Computed values

PbCuScS3 (space group Cmcm)
functional: r2SCAN
electric field gradient Vzz at Sc: 0.90 ×10²¹ V/m²
Sc-site field-gradient asymmetry parameter: 0.25
magnitude of e²qQ/h at the Sc site: 4.77 MHz
maximum scandium nuclear quadrupole resonance (NQR) frequency: 1.02 MHz

Ti4Mo2C3As3 (space group C2/c)
functional: r2SCAN
average Bader volume of Ti: 8.8 Å^3
average Bader volume of Mo: 13.0 Å^3
average Bader volume of C: 12.2 Å^3
average Bader volume of As: 20.1 Å^3

BaSr2WN4 (space group Pbca)
functional: r2SCAN
theoretical minimum direct band gap: 2.74 eV
theoretical band gap including spin-orbit coupling: 2.73 eV

Sc3Au2Zn7 (space group R-3m)
functional: r2SCAN
plasma frequency ωp: 4.35 eV
vF,rms: 4.30 ×10⁵ m/s
ρ0 × λ: 12.2 ×10⁻¹⁶ Ω m²
plasma frequency along the direction where it is lowest: 4.09 eV
ωp,max: 4.48 eV
resistivity × MFP along the best axis: 11.2 ×10⁻¹⁶ Ω m²